Calculated properties

| Compound | System | Theory | Remark | Activation energy from the adsorbed reactant [eV] |
|---|---|---|---|---|
| surface reaction Ru(acac)3(ads) → Ru(acac)2(ads) + acac(ads) on Ru(10-15) at an initial B coverage of 10.6 nm⁻² | 1.69 nm² cell, acac: acetylacetonate | RPBE//rev-vdW-DF2 | the surface itself rearranges; the program warned about an electronic state; the search may have missed a lower arrangement of the layer; DFT didn't follow the whole path | 0.82 |